Calculations on Sn diffusing interstitially in ordered zinc-blende Si0.5Ge0.5 (F-43m) (q = +2) with r2SCAN (remark: In r2SCAN, at the highest saddle, a mostly empty level lies below the host's valence edge, so the defect may not quite hold this charge there; At the highest saddle the closed shell isn't the lowest electronic state) yield a migration barrier for 3D percolation of 1.63 eV.
Calculations on a N substitutional on Se in MgGa2Se2S2 (R-3m) with r²SCAN+rVV10 with HSE06 band edges yield a zero-phonon line (ZPL) for electron capture at q = 0 of 1.76 eV, a reorganization energy for electron capture by the q = 0 defect of 0.57 eV, an average phonon energy ⟨ħω⟩ for electron trapping at a defect of charge 0 of 33 meV, a lower bound on the electron–phonon coupling strength (Huang–Rhys S) for electron capture at defect charge 0 of 17.3, a classical barrier height Eb for radiationless electron capture at defect charge 0 of 0.63 eV and an emission peak energy for radiative electron capture in charge state 0 of 1.19 eV.
Calculations on a C substitutional on O neighboring a Zr substitutional on Ga in beta-gallium sesquioxide with PBE0 (remark: C_O–Zr_Ga(+4) has rearranged away from the named sites; C_O–Zr_Ga(+4) may not be converged) yield an ε(+/4+) − Ev of 2.44 eV.
Calculations on the (010) SrMg2O3 surface (Immm) (SrMg2O3 termination above SrMg2O3, from the bulk band edges) with HSE06 yield an E_vac − E_VBM of 5.64 eV.
With r²SCAN with HSE06 band edges, we obtain for Te on K's site in K2TeO3 (P-3) (site 1b at 0 0 0.5) a zero-phonon line (ZPL) for electron capture at q = 0 of 2.52 eV, a reorganization energy for electron capture by the q = 0 defect of 1.48 eV, an average phonon energy ⟨ħω⟩ for electron trapping at a defect of charge 0 of 34 meV, a classical barrier height Eb for radiationless electron capture at defect charge 0 of 0.18 eV, an emission peak energy for radiative electron capture in charge state 0 of 1.04 eV and a spectral width of the emission at T = 300 K (e⁻ capture, initial q = 0) of 0.69 eV.
Calculations on the (10-2) CuZn2IrO6 surface (P21/c) (half a layer of Cu termination above O, from the bulk band edges) with HSE06 yield an E_vac − E_VBM of 6.62 eV.
Calculations on the (11-20) Ag3AsSe3 surface (R3c) (Se termination above half a layer of As and Ag) with r2SCAN yield a calculated surface bandgap Eg of 0.05 eV.
With HSE06 on a learned potential's paths, we obtain for Mg vacancy (V(Mg)) diffusion in güggenite (Cu2MgO3) (ion charge: 2, path: the easiest) an activation energy for migration of 1.46 eV.
With r2SCAN, we obtain for the (0001) BaCa2V2O8 surface (R-3) (Ca termination above 3 O) a calculated surface bandgap Eg of 4.15 eV.
Calculations on the (112) La2PdAu3Ge4 surface (P4mm) (half a layer of Au termination above Ge) with r2SCAN yield a workfunction of 3.92 eV.
With r²SCAN+rVV10 with HSE06 band edges, we obtain for a Co substitutional on Mg in Na14Mg2Te9 (P-3) an ε(0/+) − Ev of 0.36 eV, an Ec − ε(0/+) of 2.67 eV, an ε(-/0) − Ev of 2.56 eV and an Ec − ε(-/0) of 0.46 eV.
With r2SCAN, we obtain for the (101) surface of HoNi2Ge2 (I4/mmm) (ending in Ho over Ni) a workfunction of 2.66 eV.